DFT results

| Crystal | Space group | Case | Functional | Remark | Defect formation energy [eV] |
|---|---|---|---|---|---|
| ScBiFe₂O₆ | Amm2, #38 | neutral V_O (next to 2 Fe and 1 Sc), 30-atom cell, from the pure elements | DFT (r2SCAN) | not the ground state | 4.08 |
| Ca₂BiSb | R3m, #160 | neutral V_Ca (site 2 of 2), 32-atom cell, from the pure elements | hybrid DFT (HSE06) | doubtful: it includes the strain energy of another functional's geometry | 3.05 |
| SrTaIr | P4/nmm | neutral Ir vacancy, 24-atom cell, from the pure elements | OFR2 | doubtful: it includes the strain energy of another functional's geometry | 4.29 |
| Y₂PdAu₃Ga₄ | P-4m2, #115 | neutral V_Au (4-fold site), 30-atom cell, from the pure elements | optPBE-vdW | doubtful: it includes the strain energy of another functional's geometry | 0.10 |
| Ag₆InAl | P4/mmm, #123 | neutral V_Ag (next to 8 Ag and 4 Al), 32-atom cell, from the pure elements | DFT (PBEsol) | - | 0.85 |
| MgZn2O3 | Pmn21 | neutral Mg vacancy, 48-atom cell, from the pure elements | SevenNet-l3i5 (machine-learned potential) | - | 7.54 |
| Hg3Zn5S3Se5 | P3m1 | neutral S vacancy (site 3 of 3), 48-atom cell, from the pure elements | r2SCAN+D4 | - | 1.83 |
| Y₂Sc₄Ge₃O₂ | I4/mmm, #139 | neutral V_O, 33-atom cell, from the pure elements | DFT (r2SCAN) | - | 6.95 |